Computed values

gaseous c-C6H12, name: cyclohexane | binary-encounter-Bethe (BEB) theory on G0W0 levels//ωB97X-D3(BJ) (remark: not checked against measurements) | electron-impact total ionization cross section (TICS) at 12 eV 0.262 Å² | electron-impact total ionization cross section (TICS) at 15 eV 2.00 Å² | electron-impact total ionization cross section (TICS) at 20 eV 5.87 Å² | electron-impact total ionization cross section (TICS) at 30 eV 11.6 Å² | electron-impact total ionization cross section (TICS) at 50 eV 16.2 Å² | electron-impact total ionization cross section (TICS) at 70 eV 17.1 Å²
gaseous CuCl, name: copper monochloride | binary-encounter-Bethe (BEB) theory on G0W0 levels//ωB97X-D3(BJ) (remark: not checked against measurements) | electron-impact total ionization cross section (TICS) at 12 eV 0.369 Å² | electron-impact total ionization cross section (TICS) at 15 eV 1.24 Å² | electron-impact total ionization cross section (TICS) at 20 eV 2.49 Å² | electron-impact total ionization cross section (TICS) at 30 eV 4.26 Å² | electron-impact total ionization cross section (TICS) at 50 eV 6.00 Å² | electron-impact total ionization cross section (TICS) at 70 eV 6.65 Å²